SiHCl3 adsorbed on Cl-precovered (8.9 nm⁻²) Si-terminated Mo3Si(110), 1.35 nm² surface supercell / r2SCAN+rVV10//rev-vdW-DF2 (remark: the same calculation in rev-vdW-DF2 missed its lab check on clean surfaces; it binds differently on the clean surface) / shift in adsorption energy vs. the clean surface (positive if weaker): 0.11 eV
MoBr4 adsorbed on Mo(110) precovered with 3.6 C2H5 per nm², 1.12 nm² cell / optB88-vdW//rev-vdW-DF2 (remark: the same calculation in rev-vdW-DF2 missed its lab check on clean surfaces; an adsorbed state may be short-lived; it may split as it lands) / shift in adsorption energy vs. the clean surface (positive if weaker): 1.37 eV